Simulation summary

compound	case	functional	remark	kinetic energy (KE) of the bombarding particle after 0.8 fs [eV]	kinetic energy (KE) of the bombarding particle after 5 fs [eV]	kinetic energy (KE) of the bombarding particle after 9.2 fs [eV]	kinetic energy (KE) of the bombarding particle after 13.4 fs [eV]	kinetic energy (KE) of the bombarding particle after 17.8 fs [eV]	kinetic energy (KE) of the bombarding particle after 23.1 fs [eV]
surface-fluorinated monoclinic HfO₂(1̄11) (F areal density 18.3 nm⁻²)	one impact of a neutral 50 eV Ar atom, incident along the normal, aimed at a point 0.1 Å from the middle of the widest gap between the top atoms, on a line that passes 1.73 Å from F 1.0 Å above the top and 1.85 Å from F 0.3 Å above the top, slab at 0 K, depths below the host's highest atom, negative above it	r2SCAN molecular dynamics	one trajectory, not a mean	50.03	50.01	49.61	47.52	38.26	6.66